Calculated properties

Compound  Space group  Functional  Remark  Formation energy per atom [eV/atom]
Na2Li2SrP2  R-3m, no. 166  HSE06  doubtful: it includes the strain energy of another functional's geometry  -0.75
Mg4SeSTe2  Aem2, no. 39  WC  -  -1.08
BeAg2SnTe3S  P1  rSCAN  -  -0.30
PbZn4S3Se2  I-4m2, no. 119  r2SCAN  -  -0.78
Mo2CrS2Se4  P3m1  LDA  not the ground state; doubtful: it includes the strain energy of another functional's geometry  -0.68
Sn6Si3C  I-4m2, no. 119  PET-OMat-S (machine-learned potential)  -  0.39
SrPdP6  C2/m, no. 12  PBEsol  -  -0.41
In2Ga4Te3S3  Cm, no. 8  N12  doubtful: it includes the strain energy of another functional's geometry  -0.38